Calculated properties

1. an adatom of Hf on free-standing monolayer 2H-MoTe2: r2SCAN+rVV10 (remark: the same atoms are lower as another defect; not checked against measurements) E_f^0 referenced to hcp hafnium 4.53 eV
2. Sn-for-Se substitution in a freestanding 1T-phase PtSe2 monolayer: rev-vdW-DF2 (remark: not checked against measurements) formation energy when neutral (from α-Sn and solid Se) 1.25 eV
3. single Si atom adsorbed on a suspended h-BN monolayer: r2SCAN+rVV10 (remark: not checked against measurements) formation energy when neutral (from diamond-structure Si) 4.06 eV
4. Si_W in free-standing monolayer 2H-WS2: HSE06 hybrid DFT (remark: a lower bound, as the guest's own compounds aren't counted; not checked against measurements) E_f (q = 0, W-rich, μ_Si = μ(diamond-structure Si)) 4.43 eV, E_f (q = 0, S-rich, μ_Si = μ(diamond-structure Si)) 1.69 eV
5. Si-for-S substitution in a freestanding 1T-phase HfS2 monolayer: rev-vdW-DF2 (remark: a lower bound, as the guest's own compounds aren't counted; not checked against measurements) E_f (q = 0, Hf-rich, μ_Si = μ(diamond-structure Si)) 2.55 eV, E_f (q = 0, S-rich, μ_Si = μ(diamond-structure Si)) 4.91 eV
6. Nb on Se's site in free-standing monolayer 2H-WSe2: r2SCAN+rVV10 (remark: a lower bound, as the guest's own compounds aren't counted; not checked against measurements) formation energy of the neutral defect under W-rich conditions, with μ_Nb referenced to bcc Nb 3.50 eV, formation energy of the neutral defect under Se-rich conditions, with μ_Nb referenced to bcc Nb 4.31 eV
7. Ga-for-Sn substitution in a freestanding 1T-phase SnSe2 monolayer: rev-vdW-DF2 (remark: a carrier spreads over the cell; not checked against measurements) E_f^0 referenced to solid gallium and α-tin 0.70 eV
8. isolated nitrogen adatom on an unsupported 2H-MoS2 monolayer: rev-vdW-DF2 (remark: the same atoms are lower as another defect; not checked against measurements) ΔHf(q = 0) vs N2 gas 3.69 eV
9. Al on Ga's site in free-standing monolayer GaTe: r2SCAN+rVV10 (remark: a lower bound, as the guest's own compounds aren't counted; not checked against measurements) neutral defect formation energy (Ga-rich, Al from fcc Al) -0.11 eV, neutral defect formation energy (Te-rich, Al from fcc Al) -0.83 eV
10. Zn_Ga defect in a free-standing GaS monolayer: rev-vdW-DF2 (remark: not checked against measurements) formation energy when neutral (from hcp Zn and solid Ga) 0.93 eV
11. Bi-for-Sn substitution in a freestanding 1T-phase SnS2 monolayer: r2SCAN+rVV10 (remark: a lower bound, as the guest's own compounds aren't counted; not checked against measurements) formation enthalpy of the neutral defect in the Sn-rich limit, with the Bi chemical potential set by solid Bi 1.57 eV, formation enthalpy of the neutral defect in the S-rich limit, with the Bi chemical potential set by solid Bi 0.19 eV
12. an adatom of Pt on free-standing monolayer 2H-MoSe2: HSE06 hybrid DFT (remark: a hybrid suits the metal reservoir poorly; not checked against measurements) E_form (neutral, fcc Pt reference) 2.68 eV
13. CO occupying one selenium site in suspended monolayer InSe: r2SCAN+rVV10 (remark: the same atoms are lower as another defect; a lower bound, as the guest's own compounds aren't counted; not checked against measurements) zero-charge formation energy under indium-rich conditions, with carbon from graphite and oxygen from O2 gas 0.67 eV, zero-charge formation energy under selenium-rich conditions, with carbon from graphite and oxygen from O2 gas 1.87 eV
14. free-standing puckered monolayer GeSe with two neighboring selenium vacancies in the same atomic plane: r2SCAN+rVV10 (remark: the same atoms are lower as another defect; not checked against measurements) ΔEf (q = 0, solid Se reference) 3.34 eV, formation energy at q = 0 under germanium-rich conditions 3.00 eV, formation energy at q = 0 under selenium-rich conditions 3.34 eV
15. C_Se in free-standing puckered monolayer SnSe: r2SCAN+rVV10 (remark: not checked against measurements) formation energy when neutral (from graphite and solid Se) 4.60 eV
16. substitutional Se on the S site of freestanding single-layer Janus WSSe (2H phase): rev-vdW-DF2 (remark: not checked against measurements) E_f^0 referenced to solid selenium and α-sulfur 0.44 eV
17. C_O defect in a free-standing SnO monolayer: rev-vdW-DF2 (remark: not checked against measurements) formation energy when neutral (from graphite and O2 gas) 6.84 eV
18. intralayer interstitial Cl_i in unsupported monolayer BiOCl: HSE06 hybrid DFT (remark: the same atoms are lower as another defect; not checked against measurements) ΔHf(q = 0) vs Cl2 gas 4.60 eV
19. Sn-for-Hf substitution in a freestanding 1T-phase HfSe2 monolayer: HSE06 hybrid DFT (remark: not checked against measurements) formation energy when neutral (from α-Sn and hcp Hf) 3.88 eV